crystal	symmetry	system	functional	result
BaSi6N8O	Imm2	at 3 GPa	HSE06 hybrid DFT	calculated smallest direct gap 5.676 eV
Pb2Ge3C	Cm	-	r2SCAN meta-GGA	minimum optical phonon frequency ω_min at the Γ point (imaginary modes negative) 43.84 cm⁻¹